{"compound": "amorphous SiO2 with 4.1 OH per nm²", "system": "reaction O-H* + Mo(cht)(CO)3 → O-Mo(CO)3(cht·H)* (Mo(cht)(CO)3 = tricarbonyl(cycloheptatriene)molybdenum) at a full inhibitor layer of butylphosphonic acid (bound by BuPO3H2 + OH* → PC4H10O3* + H2O; 3.4 per nm²), 1.45 nm² cell", "method": "HSE06-D3(BJ)//r2SCAN+rVV10", "remark": "not checked against measurements; one patch of a glass that a learned potential made; the slab has a lower form", "reaction energy (from the separated reactants to the adsorbed products) [eV]": 1.34}
{"compound": "amorphous InGaZnO4 of low density (4.75 g/cm³)", "system": "O atom (bonded to 2 In and 1 Ga; 3.49 Å from the defect) at an O vacancy holding one H (charge -1; as H on metal; the missing O was bonded to 3 In; nearest metals In at 1.6 Å, In at 1.9 Å, In at 2.1 Å, Zn at 3.0 Å and Zn at 3.3 Å)", "method": "HSE06 on r2SCAN geometries", "remark": "such values missed their lab check; a learned potential made the glass; it may ionize in a larger cell; metals trap two of the electrons, and in HSE06 such forms are almost never as stable as charge +1", "quadrupole coupling C_Q of ¹⁷O [MHz]": 3.56}